DFT results

Formula, Symmetry, System, Functional, Cell volume per atom [Å^3/atom]
Al2CuLi4Zn, "Cmmm, orthorhombic", -, r²SCAN, 14.7
AuBa2In3, "Cm, monoclinic", at 8 GPa, MS0, 26.0